Simulation summary

At the HSE06 on r2SCAN geometries level, a Zn atom (bonded to 4 O; 2.98 Å from the defect) at interstitial H (charge -1; as H on metal; nearest metals In at 1.9 Å, In at 2.0 Å, In at 2.8 Å, Zn at 3.0 Å and In at 3.2 Å) in amorphous In-Zn-O with In:Zn = 5:1 (remark: such values missed their lab check; a learned potential made the glass; usually not the lowest form at this charge; includes a lasting rearrangement of the glass) shows a ⁶⁷Zn C_Q of -22.1 MHz.